Calculated properties

At the r2SCAN meta-GGA level, an In atom (bonded to 5 O; 3.26 Å from the defect) at interstitial H (charge +1; as a hydroxyl; nearest metals Ga at 2.4 Å, Zn at 2.4 Å, Zn at 2.6 Å, Zn at 2.9 Å and Zn at 3.2 Å) in a-InGaZnO4 cooled at a rate of 270 × 10¹² K/s (remark: not checked against measurements; a learned potential made the glass; without the cell's charged background, about 0.2 eV higher per unit of positive charge; with the core hole its sign may differ) shows an initial-state In 1s core-level shift (CLS) from the mean In binding energy in the defect-free film of 0.19 eV and an In 1s binding energy shift without final-state effects, relative to the same atom in the absence of the defect of 0.04 eV.